Q: What does r²SCAN give for zinc-blende BeS (F-43m) (-3% uniaxial strain along [001])?
A: The harmonic average of the effective mass of holes over crystal directions is 0.455 m_e, the strain energy is 5.168 meV atom⁻¹ and the σ (uniaxial, tension positive) is -3.724 GPa.

Q: What does PBE+D3(BJ) give for rhombohedral In2SeS (R3m, #160)?
A: The harmonic average of the effective mass of holes over crystal directions is 0.211 m_e.

Q: What does GGA-PBEsol give for cubic Cs2ScTlCl6 (Fm-3m, #225) (+1.6% biaxial strain in the (001) plane)?
A: The harmonic average of the effective mass of holes over crystal directions is 0.679 m_e, the strain energy is 2.297 meV atom⁻¹ and the average of the two in-plane principal stresses (tension taken as positive) is 0.766 GPa.

Q: What does GGA-PBEsol give for tetragonal K3TaNb2O9 (P4mm, #99)?
A: The harmonic average of the effective mass of holes over crystal directions is 1.596 m_e.

Q: What does GGA-PBE give for monoclinic InGa3Al2N6 (Cm, #8)?
A: The harmonic average of the effective mass of holes over crystal directions is 0.634 m_e.

Q: What does GGA-PBE give for tetragonal Cs2SnCdI6 (P4/m, #83) (+0.75% biaxial strain in the (100) plane)?
A: The harmonic average of the effective mass of holes over crystal directions is 0.328 m_e, the strain energy is 0.364 meV atom⁻¹ and the average of the two in-plane principal stresses (tension taken as positive) is 0.182 GPa.

Task: estimate the GGA-PBEsol result for hexagonal YAlO3 (P63/mmc) (-1.6% uniaxial strain along [1-100]).
Answer: harmonic average of the effective mass of holes over crystal directions 1.173 m_e, strain energy 1.736 meV atom⁻¹ and σ (uniaxial, tension positive) -2.876 GPa

Q: What does SCAN give for trigonal GaBP2 (P3m1, #156)?
A: The harmonic average of the effective mass of holes over crystal directions is 0.321 m_e.